- cubic Ru-Pd-Be compound RuPdBe2 (space group Fm-3m, cubic): linear response in PBEsol electron-phonon coupling strength 0.36